First-principles data

According to DFT (PBEsol), AlInCdSe3Te [#1] has a mean atomic volume of 28.1 Å3/atom.